Crystal	Space group	System	Theory	Remark	p-projected spin magnetization within the atom's PAW sphere [electrons]
β-silicon nitride	-	vacancy–O defect pair (V$_\text{N}$–O$_\text{N}$), charge +1, spin 1/2, on the N site with 3 Si at a mean 1.73 Å and the N site with 3 Si at a mean 1.74 Å, about Cs symmetry, nucleus: N with 3 Si at 1.71 to 1.73 Å, 2.79 Å from the atom with the most spin	hybrid DFT (HSE06)	this charge is never the stable one	0.086
gallium(III) nitride	-	N–N defect pair (N$_\text{i}$–N$_\text{i}$), charge +1, spin 1/2, about C1 symmetry, nucleus: N with 1 N at 1.39 Å and 3 Ga at 1.95 to 2.05 Å, 1.39 Å from the atom with the most spin	hybrid DFT (HSE06)	-	0.027
monoclinic hafnium dioxide	P2$_1$/c, #14	O-site As (As$_\text{O}$), charge +2, spin 1/2, on the O site with 3 Hf at a mean 2.08 Å, about C1 symmetry, nucleus: O with 4 Hf at 2.05 to 2.29 Å, 2.54 Å from the atom with the most spin	hybrid DFT (HSE06)	this charge is never the stable one	0.019
HZO	Pc, #7	Hf-site Ti (Ti$_\text{Hf}$), polar orthorhombic phase, Hf and Zr in alternate (001) planes, charge -2, spin 1, about C1 symmetry, nucleus: O with 2 Zr at 2.03 to 2.17 Å and 1 Hf at 2.10 Å, 3.59 Å from the atom with the most spin	hybrid DFT (HSE06)	-	0.004
alpha-quartz SiO2	P3221	As on Si's site next to a vacancy of O, charge 0, spin 1/2, about C1 symmetry, nucleus: O with 1 Si at 1.62 Å and 1 As at 1.78 Å, 3.91 Å from the atom with the most spin	hybrid DFT (HSE06)	-	0.008
α-Al2O3	R-3c	interstitial N, charge +1, spin 1, about C1 symmetry, nucleus: O with 4 Al at 1.87 to 1.99 Å, 2.47 Å from the atom with the most spin	hybrid DFT (HSE06)	a lower, rearranged state exists; the ground state is unsure	0.038
Si2N2O	Cmc21	Al on Si's site next to a vacancy of N, charge +1, spin 1/2, about C1 symmetry, nucleus: N with 3 Si at 1.69 to 1.75 Å, 3.23 Å from the atom with the most spin	hybrid DFT (HSE06)	this charge is never the stable one; not fully relaxed	0.060
bixbyite In2O3	Ia-3	interstitial N, charge 0, spin 1/2, about C1 symmetry, nucleus: O with 4 In at 2.13 to 2.24 Å, 2.88 Å from the atom with the most spin	hybrid DFT (HSE06)	-	0.014